formula; space group; functional; magnetization M [μ_B/atom]
Al3HgNi2; R-3m; r2SCAN meta-GGA; 0.00